Calculated properties

TaNb2S2Se4 [P3m1] was studied in r²SCAN+rVV10, where its crystallographic density D_x equals 6.483 g/cc, its average nearest-neighbor distance equals 2.544 Å, its a equals 3.448 Å, its unit-cell parameter c equals 18.58 Å and its mean bond length between the Nb site and its 6 nearest neighbours equals 2.569 Å.